DFT results

DFT-PBEsol gives monoclinic SnPbSi [C2/m] a mean distance between the lead site and the 4 closest atoms of 3.083 Å.
RPBE gives trigonal Ca3SiSe [P3m1] a calculated direct gap Eg,dir of 0.913 eV.
WC predicts that hexagonal Ta2MoN3 [P-6] has a D(E) averaged from about 0.2 eV below to about 0.2 eV above EF of 0.437 states/eV per atom.
DFT-PBE predicts that tetragonal SnSi3 [P-4m2] has a bulk modulus B0 of 70 GPa.
DFT-PBEsol predicts that YCo3 [R-3m] (-1.6% biaxial strain in the (0001) plane) (remark: doubtful) has an energy relative to the unstrained structure of 4.999 meV per atom.
DFT-PBEsol gives tetragonal SrAlS2F [P4/mmm] an elastic tensor component C33 of 169.9 GPa and an elastic tensor component C44 of 56.24 GPa.
DFT-PBE gives trigonal GaAl2 [P-3m1] a lowest zone-center optical phonon frequency (negative if imaginary) of 62.83 1/cm.
vdW-DF-cx predicts that an atomically thin sheet of Fe2SbCl (remark: doubtful) has a work function of 5.01 eV.
DFT-PBEsol gives CoNi2Cu2 [R3m] (-0.75% biaxial strain in the (0001) plane) a total magnetic moment per atom of 0.44 μB per atom.
MACE-MPA-0 (machine-learned potential) predicts that orthorhombic TiWO5 [Amm2] ((010) biaxial strain, ε = -1.5%) (remark: doubtful) has an energy relative to the unstrained structure of 8.020 meV per atom and an average in-plane stress (σxx + σyy)/2 (tensile > 0) of -6.470 GPa.
PET-MAD-S 1.6 (machine-learned potential) gives hexagonal Sc2AgSnN4 [P-6m2] a volume per atom of 13.8 Å^3/atom.
DFT-PBE predicts that LiCaMg2 [P4/mmm] (+2.4% biaxial strain in the (001) plane) has a D(E) averaged from about 0.2 eV below to about 0.2 eV above EF of 0.569 states/eV per atom and an average in-plane stress (σxx + σyy)/2 (tensile > 0) of 0.987 GPa.